Calculated properties

Calculations on the reaction Hf(acac)* + 3 F* → Hf vacancy + HfF3(acac)(g) at a top Hf atom (originally bonded to 6 F) on HfF4(-111) surface (cell area 1.78 nm²) with r2SCAN+rVV10 (remark: not checked against measurements) yield a desorption energy of the etch product of 3.53 eV. Calculations on interstitial Ni in amorphous SrTiO3 (q = +1, midgap Fermi level, mean over the most stable site in each supercell) with DD-PBE0 on r2SCAN geometries (remark: not checked against measurements; a learned potential made the glass) yield a solution energy (against a free Ni atom) of -3.49 eV. Calculations on SiCl2I* → SiClI* + Cl* on the Si-terminated Mo5Si3(110) surface with r2SCAN+rVV10//rev-vdW-DF2 (remark: not checked against measurements) yield a reaction energy (each species adsorbed separately) of -1.08 eV. Calculations on the recoil ejection of N from the surface of bare β-Mo2N(001) (outermost surface N, 5-fold coordinated to Mo, one run after a 8.748 eV kick straight out along the normal, lateral cell area 1.44 nm², 0 K) with r2SCAN molecular dynamics yield a force pulling the N back (at 5 fs) of 3.38 eV/Å, a force pulling the N back (at 10.57 fs) of 4.68 eV/Å, a force pulling the N back (at 16.21 fs) of 4.95 eV/Å, a force pulling the N back (at 25.56 fs) of 2.44 eV/Å, a force pulling the N back (at 39.62 fs) of 0.93 eV/Å and a force pulling the N back (at 56.46 fs) of 0.29 eV/Å. With r2SCAN meta-GGA, we obtain for an O atom (bonded to 3 Ga; 3.33 Å from the defect) at an O vacancy holding one H (charge +1; as H on metal; the missing O was bonded to 3 Ga; nearest metals Ga at 1.8 Å, Ga at 1.9 Å, Ga at 2.2 Å, Ga at 3.6 Å and Ga at 3.8 Å) in a-InGaO (In:Ga = 1:5) (remark: such values missed their lab check; a learned potential made the glass) a quadrupole coupling C_Q of ¹⁷O of 5.84 MHz and a field-gradient asymmetry η of 0.34. With PBEsol on HSE06 geometries, we obtain for a substitutional La impurity at the Hf site in hafnon (HfSiO4) (charge +1, spin 1, about C1 symmetry, nucleus: O with 1 Si at 1.65 Å and 1 Hf at 2.09 Å, with the most spin, mean of 2 alike) (remark: the defect's images may have set the spin's place) an isotropic ¹⁷O hyperfine coupling a of -15.6 MHz, an axial ¹⁷O hyperfine coupling b (A∥ = a + 2b) of -34.0 MHz, a quadrupole coupling eQVzz/h of ¹⁷O of -6.19 MHz and a net spin on the atom (in its Voronoi cell) of 0.426 electrons. With HSE06 on r2SCAN+rVV10 geometries, we obtain for layered hexagonal GaN co-doped with 8.33 cat% Mg and 8.33 cat% Sn, held flat (no applied stress, one SQS realization with cell contents Ga40Mg4Sn4N48) (remark: this method missed its lab check) a theoretical band gap (counting any defect levels) of 2.19 eV. Calculations on the reaction N2H4* → 2 NH2* on Ru(10-15) precovered with 0.6 cymene per nm² (1.69 nm² cell, cymene: p-cymene) with harmonic transition-state theory on RPBE//rev-vdW-DF2 (remark: the search may have missed a lower arrangement of the layer) yield a log10 of the forward rate constant in s⁻¹ (200 °C) of 9.6, a log10 of the forward rate constant in s⁻¹ (300 °C) of 10.3, a log10 of the forward rate constant in s⁻¹ (400 °C) of 10.8 and a log10 of the backward rate constant in s⁻¹ (300 °C, per site at unit coverages) of -12.6. Calculations on intermediate IM2 in the attack of HF on SiF3-OSiH3 (a molecular model of SiO2) leading to Si–O cleavage in water (1 further explicit water, etchant at 1 mol/L, associative path; at this point: adduct) with ωB97M-V/SMD//B3LYP-D4 (remark: a structure keeps a stray imaginary mode) yield a Si-O Wiberg bond order (bond to the leaving group) of 0.43, an intrinsic atomic orbital charge on the central Si of 2.10 e and an intrinsic atomic orbital charge on the leaving O of -0.85 e. Calculations on a C atom (bonded to 3 H and S) of intact adsorbed MeSH on Ge(100)-p(2×2) (clean, buckled dimers) (coverage 0.78 × 10¹⁴ cm⁻²) with r2SCAN ΔSCF on r2SCAN+rVV10 geometries (remark: not checked against measurements) yield an initial-state part of the C 1s shift (relative to C bonded to 3 H and S in gaseous MeSH) of 1.28 eV. Calculations on the complex formed by an O vacancy and a substitutional Mg impurity at the Hf site in HfZrO4 [Pc] (O site, CN = 2 Hf + 1 Zr, ⟨d⟩ = 2.11 Å, M = 0 μB (q = 0) and 1 μB (q = -1)) with HISS (remark: the host also self-traps holes; such values missed their lab check) yield a vertical emission energy if radiative (hole capture at charge -1) of 3.85 eV and a vertical photoionization energy (hole release from charge 0) of 6.27 eV. Calculations on O on C's site next to Ti on Si's site in 4H-SiC [P63mc] (4H polytype, charge +1, spin 1/2, on the hexagonal site of C and the quasi-cubic site of Si, about Cs symmetry, nucleus: Si with 4 C at 1.83 to 1.91 Å, 3.11 Å from the atom with the most spin, mean of 2 alike) with HSE06 hybrid DFT (remark: the isotropic part lacks core polarization) yield a principal ²⁹Si hyperfine value (smallest in size) of -22.5 MHz, a principal ²⁹Si hyperfine value (middle in size) of -23.0 MHz and a principal ²⁹Si hyperfine value (largest in size) of -26.5 MHz. Calculations on Al(CH3CH(CH2)CH3)2(C5H5)_ads → Al(CH3CH(CH2)CH3)(C5H5)_ads + CH3CH(CH2)CH3_ads on the Al-terminated NiAl (100) surface with rev-vdW-DF2 (remark: this method puts whole depositions too far uphill; a bond is so stretched that an adsorbate may be little more than its pieces; an adsorbate's ring lies on the surface, and has nearly left its metal) yield a reaction energy (each species adsorbed separately) of -0.48 eV. Calculations on an isolated slab with 6 metal-atom layers built from bulk P42/nmc ZrO2 in the (101) orientation (indexed on a 3.6 × 3.6 × 5.2 Å cell, with 2 H2O taken up on each face, doped with 1 Si for Zr per 45 Å² cell, dopants in the second cation layer) with r2SCAN on r2SCAN+rVV10 geometries (remark: not checked against measurements) yield a solution energy (taking up α-cristobalite and giving off monoclinic ZrO2) of 0.723 eV per Si. With r2SCAN ΔSCF on r2SCAN+rVV10 geometries, we obtain for a surface Rh atom (bonded to 9 Rh, and to Cl of the adsorbate; level with the adsorbate-free surface's top heavy atom; one of 4 alike) beside the adsorbed product of the step TaCl5 → TaCl4* + Cl* on adsorbate-free Rh(111) (coverage 1.01 × 10¹⁴ cm⁻²) (remark: its lab check passed, but had no case like this; the product may have lower forms) a core-level Rh 3d5/2 binding energy (from the Fermi level, calibrated to one measured line) of 306.88 eV, a core-level Rh 3d5/2 binding-energy shift (relative to the substrate's own line) of -0.34 eV, an initial-state part of the Rh 3d5/2 shift (relative to the substrate's own line) of -0.40 eV and a final-state (screening) part of the Rh 3d5/2 shift (relative to the substrate's own line) of 0.06 eV. With HSE06-D3(BJ) on r2SCAN+rVV10 geometries, we obtain for a bilayer of WSSe (Se-W-S from the bottom) on WSSe (S-W-Se from the bottom) midway between AbA BcB and AbA CaC stacking (biaxially strained by +4%, stacking written from the bottom layer up, anion sites capitalized) (remark: not checked against measurements; sensitive to the layer spacing, which this method didn't relax) an energy relative to AbA BcB stacking of 28.18 meV per unit cell. Calculations on an ordered monolayer of the phosphonic acid C6H6F9O3P (R-PO(OH)2 → RPO3H* + ½ H2, R = 1H,1H,2H,2H-perfluorohexyl) on bare Al(111) substrate (3.63 molecules/nm², 1 per cell) with rev-vdW-DF2 (remark: not checked against measurements; a thicker slab binds a little more weakly) yield a reaction energy per molecule (from the uncoated surface and the gas, negative if favourable) of -2.93 eV and a reaction energy per area (from the uncoated surface and the gas, negative if favourable) of -10.6 eV/nm². With HSE06 on r2SCAN geometries, we obtain for a Ga atom (neighbours O at 1.87, 1.91 and 1.94 Å; nearest metal Zn at 2.85 Å; 3.33 Å from the defect) with the most spin in its sphere at an O vacancy holding one H (charge 0; as H on metal; the missing O was bonded to 2 Ga and 2 Zn; nearest metals Zn at 1.9 Å, Ga at 2.0 Å, Zn at 2.4 Å, Ga at 2.4 Å and Zn at 3.4 Å) in a-GaZnO (Ga:Zn = 2:1) (remark: a learned potential made the glass; it may ionize in a larger cell; this form is never the stable one in HSE06) a net s spin on the atom (in its PAW sphere) of 0.151 electrons, a net p spin on the atom (in its PAW sphere) of 0.080 electrons and a net d spin on the atom (in its PAW sphere) of 0.013 electrons. Calculations on one Re atom on free-standing monolayer 1H-MoTe2 with O in place of one Te of the upper face with HSE06+rVV10 on r2SCAN+rVV10 geometries (remark: not checked against measurements; leaving the opening costs more) yield a barrier to pass through the sheet from where it lands (from above) of 1.71 eV and a barrier to pass through the sheet from where it lands (from below) of 0.15 eV. Calculations on Hf(NMe2)4 on the clean Re(0001) surface (molecular adsorbate, areal density 0.95 nm⁻²) with r2SCAN+rVV10 yield a net Bader charge on the adsorbate of -0.14 e and a work function change on adsorption of -1.81 eV. Calculations on the reaction H2O2* → 2 OH* on Ir(111) precovered with 2.9 CH2CHCH2 per nm² (1.03 nm² cell) with optB88-vdW//rev-vdW-DF2 (remark: the same calculation in rev-vdW-DF2 missed its lab check on clean surfaces' barriers; it binds differently on the clean surface) yield an energy of the transition state less that on the clean surface, both relative to the gas of 0.08 eV. Calculations on perovskite SrTiO3:Ca (4 Ca_Sr per 8 f.u.) (model: one quasi-random cell, film orientation: (111), biaxial strain: -2%, space group: P1) with r2SCAN+rVV10 (remark: not checked against measurements) yield a mean bond length of Sr of 2.639 Å, a shortest bond of Sr of 2.462 Å, an effective coordination number of Sr of 10.1, a largest displacement of Sr from its ideal site of 0.11 Å, a mean bond length of Ca of 2.517 Å and a shortest bond of Ca of 2.344 Å. Calculations on interstitial Na in orthorhombic MoN [Pnma] with PBEsol on r2SCAN geometries (remark: not checked against measurements; the perfect host can distort, which makes this less sure; it pushes an atom of Mo off its site) yield a solution energy (against bulk Na) of 8.38 eV. With harmonic transition-state theory on RPBE//rev-vdW-DF2, we obtain for the Cu(111) surface reaction of Me-amd* with O* to CH3NC(CH3)NCH2* + OH* (Me-amd: N,N'-dimethylacetamidinate) a log10 of the forward rate constant in s⁻¹ (200 °C, per site at unit coverages) of 3.5, a log10 of the forward rate constant in s⁻¹ (300 °C, per site at unit coverages) of 5.0, a log10 of the forward rate constant in s⁻¹ (400 °C, per site at unit coverages) of 6.1 and a log10 of the backward rate constant in s⁻¹ (300 °C, per site at unit coverages) of 7.1.